{"formula": "monoclinic Bi6TiV2O16", "sg": "C2", "xc": "r2SCAN", "elastic modulus c11 [GPa]": 83.7, "elastic modulus c12 [GPa]": 24.5, "elastic modulus c13 [GPa]": 47.3, "elastic modulus c22 [GPa]": 132, "elastic modulus c23 [GPa]": 29.0, "elastic modulus c33 [GPa]": 135}
{"formula": "monoclinic InSnF3", "sg": "Cm", "xc": "r2SCAN+rVV10 and r2SCAN", "elastic modulus c44 [GPa]": 11.2, "elastic modulus c55 [GPa]": 14.6, "elastic modulus c66 [GPa]": 6.8, "elastic modulus c15 [GPa]": 2.3, "elastic modulus c25 [GPa]": -19.5, "elastic modulus c35 [GPa]": -1.8}
{"formula": "trigonal W3MoSe6S2", "sg": "P3m1", "xc": "r2SCAN+rVV10 and r2SCAN", "elastic modulus c11 [GPa]": 212, "elastic modulus c12 [GPa]": 46.9, "elastic modulus c13 [GPa]": 11.0, "elastic modulus c33 [GPa]": 48.2, "elastic modulus c44 [GPa]": 15.8, "elastic modulus c14 [GPa]": 0.0}
{"formula": "Cd4Te3S", "sg": "Pmm2", "xc": "r2SCAN+rVV10 and r2SCAN", "elastic modulus c11 [GPa]": 70.4, "elastic modulus c12 [GPa]": 28.6, "elastic modulus c13 [GPa]": 40.8, "elastic modulus c22 [GPa]": 71.9, "elastic modulus c23 [GPa]": 41.1, "elastic modulus c33 [GPa]": 55.6}
{"formula": "Sr3Ta6Si4O26", "sg": "P-62m", "xc": "r2SCAN", "elastic modulus c11 [GPa]": 239, "elastic modulus c12 [GPa]": 78.7, "elastic modulus c13 [GPa]": 5.8, "elastic modulus c33 [GPa]": 211, "elastic modulus c44 [GPa]": 59.6}
{"formula": "cubic Co3CrSe4", "sg": "P-43m", "xc": "r2SCAN+U and HSE06", "elastic modulus c11 [GPa]": 48.6, "elastic modulus c12 [GPa]": 20.1, "elastic modulus c13 [GPa]": 19.6, "elastic modulus c22 [GPa]": 50.9, "elastic modulus c23 [GPa]": 17.2, "elastic modulus c33 [GPa]": 55.4}
{"formula": "orthorhombic Sr2YCu2AlO7", "sg": "Ima2", "xc": "r2SCAN and HSE06", "elastic modulus c44 [GPa]": 73.1, "elastic modulus c55 [GPa]": 51.4, "elastic modulus c66 [GPa]": 54.5}
{"formula": "hexagonal Dy3CuSiS7", "sg": "P63", "xc": "r2SCAN", "elastic modulus c11 [GPa]": 139, "elastic modulus c12 [GPa]": 44.4, "elastic modulus c13 [GPa]": 57.0, "elastic modulus c33 [GPa]": 95.3, "elastic modulus c44 [GPa]": 41.5}
{"formula": "monoclinic B2S2O9", "sg": "C2", "xc": "r2SCAN+rVV10 and r2SCAN", "elastic modulus c11 [GPa]": 190, "elastic modulus c12 [GPa]": 35.6, "elastic modulus c13 [GPa]": 17.6, "elastic modulus c22 [GPa]": 140, "elastic modulus c23 [GPa]": 8.2, "elastic modulus c33 [GPa]": 34.4}
{"formula": "monoclinic LaY15O24", "sg": "C2", "xc": "r2SCAN", "elastic modulus c44 [GPa]": 74.4, "elastic modulus c55 [GPa]": 53.0, "elastic modulus c66 [GPa]": 68.5, "elastic modulus c15 [GPa]": -0.3, "elastic modulus c25 [GPa]": 0.0, "elastic modulus c35 [GPa]": -0.1}
{"formula": "SrCaMgAs2", "sg": "Cmc21", "xc": "r2SCAN+rVV10 and r2SCAN", "elastic modulus c11 [GPa]": 111, "elastic modulus c12 [GPa]": 35.5, "elastic modulus c13 [GPa]": 26.8, "elastic modulus c22 [GPa]": 88.0, "elastic modulus c23 [GPa]": 30.6, "elastic modulus c33 [GPa]": 50.4}
{"formula": "monoclinic Ta12MoO33", "sg": "C2", "xc": "r2SCAN", "elastic modulus c46 [GPa]": 2.3}
{"formula": "ZnTa2O6", "sg": "P321", "xc": "r2SCAN", "elastic modulus c11 [GPa]": 331, "elastic modulus c12 [GPa]": 152, "elastic modulus c13 [GPa]": 165, "elastic modulus c33 [GPa]": 346, "elastic modulus c44 [GPa]": 125, "elastic modulus c14 [GPa]": 4.1}
{"formula": "tetragonal Ba4BiSbO", "sg": "I4mm", "xc": "r2SCAN+rVV10 and r2SCAN", "elastic modulus c11 [GPa]": 67.9, "elastic modulus c12 [GPa]": 22.9, "elastic modulus c13 [GPa]": 20.7, "elastic modulus c33 [GPa]": 54.9, "elastic modulus c44 [GPa]": 17.6, "elastic modulus c66 [GPa]": 26.7}
{"formula": "monoclinic calcium samarium oxyborate", "sg": "Cm", "xc": "r2SCAN", "elastic modulus c11 [GPa]": 171, "elastic modulus c12 [GPa]": 68.7, "elastic modulus c13 [GPa]": 85.8, "elastic modulus c22 [GPa]": 177, "elastic modulus c23 [GPa]": 71.0, "elastic modulus c33 [GPa]": 167}
{"formula": "tetragonal BaGeAs2", "sg": "I-42d", "xc": "r2SCAN+rVV10 and r2SCAN", "elastic modulus c11 [GPa]": 98.8, "elastic modulus c12 [GPa]": 47.7, "elastic modulus c13 [GPa]": 27.4, "elastic modulus c33 [GPa]": 49.4, "elastic modulus c44 [GPa]": 18.3, "elastic modulus c66 [GPa]": 26.2}